With HSE06 hybrid DFT, we obtain for H interstitial in low-density amorphous InGaZnO$_{4}$ (5.53 g/cm³) (mean over 3 sites with 3 In around the hydroxyl's O, Fermi level at the conduction band minimum, against ½H2) (remark: a learned potential made the glass; not checked against measurements) a formation energy (charge +1) of -0.58 eV.

Calculations on N on O's site in amorphous In-Zn oxide (In:Zn = 1:3) (at an O site originally bonded to Zn at 1.93 Å, Zn at 1.96 Å, In at 2.17 Å, Zn at 2.19 Å) with DD-PBE0 (remark: a learned potential made the glass; not checked against measurements, and a related check on crystals missed; a single hole may be bound too weakly; one site in one model) yield a transition level below conduction band (+1/0) of 0.63 eV, a transition level below conduction band (0/-1) of 0.86 eV, a transition level above valence band (+1/0) of 2.15 eV and a transition level above valence band (0/-1) of 1.92 eV.